DFT results

Formula, Symmetry, Case, Functional, Result
monoclinic HfO2, P21/c, pair made of N substituting for O and Mg substituting for Hf, r2SCAN, "lowest energy found relative to the nearest pair (charge -3, 4.6 Å apart) -0.40 eV; lowest energy found relative to the nearest pair (charge -3, 4.92 Å apart) -0.45 eV"
chalcopyrite CdGeP2, -, P on the Cd site, r2SCAN with HSE06 band edges, transition level above valence band (+2/+1) 0.17 eV; transition level below conduction band (+2/+1) 1.50 eV; transition level above valence band (+1/0) 0.86 eV; transition level below conduction band (+1/0) 0.81 eV; transition level above valence band (0/-1) 1.12 eV; transition level below conduction band (0/-1) 0.54 eV
monoclinic Ga2Te5, Cc, -, r2SCAN+rVV10, exfoliation energy 18.2 meV/Å²; exfoliation energy 87 meV/atom; layer ionisation energy 5.14 eV; layer electron affinity 3.99 eV
monoclinic Ca3AlN3, P21/c, -, r2SCAN with HSE06 band edges, p type limit above valence band 0.57 eV; n type limit below conduction band 0.98 eV
NaCl-type BaTe, -, "Sr substituting for Ba, growth conditions most conducive to defect formation", r2SCAN+rVV10 with HSE06 band edges, formation energy with Fermi level at valence band top (charge +2) 1.00 eV; formation energy with Fermi level at valence band top (charge 0) 0.01 eV
orthorhombic TiW(011) slab, Pmmn, "top layer a half layer of Ti, then TiW", r2SCAN, surface energy 2.51 J/m2
tetragonal Cs2HgF4, I4/mmm, "neutral Cs monovacancy, at the Cs-rich extreme", r2SCAN, unrelaxed formation energy 5.88 eV; change of net moment 0.9 μB
SrSi7N10, Pc, Tb on Sr's site, r2SCAN with HSE06 band edges, zero phonon line (hole capture at charge 0) 4.01 eV; relaxation energy (hole capture at charge 0) 1.08 eV; mean phonon energy (hole capture at charge 0) 62 meV; classical barrier to nonradiative capture (hole capture at charge 0) 2.00 eV; emission peak if radiative (hole capture at charge 0) 2.94 eV; emission width at 300 K (hole capture at charge 0) 0.67 eV